First-principles data

PdPt5 [P-6m2] / EAM (force field) / shear modulus (VRH average): 60.85 GPa / polycrystalline Young's modulus (Hill): 169.4 GPa / single-crystal elastic constant C11: 384.9 GPa / single-crystal elastic constant C12: 242.3 GPa / single-crystal elastic constant C13: 193.3 GPa / single-crystal elastic constant C33: 347.7 GPa